Computed values

compound; symmetry; case; theory; result
ordered In0.5Al0.5Sb (010); Cm; 11.2 Å thick film; MACE-MPA-0 (machine-learned potential); surface energy 0.18 J/m2
Mg2CuAs2O8; P-1; neutral interstitial F (F_i), 26 atoms per supercell; DD-r2SCANH; "calculated gap between filled and empty levels 3.451 eV; net spin moment of the cell 1 μB; largest spin moment on one atom 0.802 μB"